| formula | space group | system | functional | remark | ⁹¹Zr dipolar hyperfine term T (A∥ = a<sub>iso</sub> + 2T) [MHz] |
|---|---|---|---|---|---|
| monoclinic ZrO2 | P21/c | Nb on Zr's site next to Sr on Zr's site, charge -2, spin 1/2, about C1 symmetry, nucleus: Zr with 7 O at 2.06 to 2.27 Å, 3.41 Å from the atom with the most spin | r2SCAN on HSE06 geometries | hardly checked against measurements for such a metal; the isotropic part lacks core polarization; in a test radical the isotropic part was over 25% off the all-electron value | -0.40 |
| ordered Hf<sub>0.5</sub>Zr<sub>0.5</sub>O<sub>2</sub> | Pc, monoclinic | substitutional N impurity at the O site neighboring a substitutional N impurity at the O site (NO–NO), polar orthorhombic phase, Hf and Zr in alternate (001) planes, charge +1, spin 1/2, on the O site with 1 Hf and 2 Zr at a mean 2.11 Å and the O site with 1 Hf and 2 Zr at a mean 2.11 Å, about C1 symmetry, nucleus: Zr with 5 O at 2.05 to 2.22 Å and 2 N at 2.06 to 2.20 Å, 2.06 Å from the atom with the most spin | DD-PBE0 on HSE06 geometries | the isotropic part lacks core polarization | -1.77 |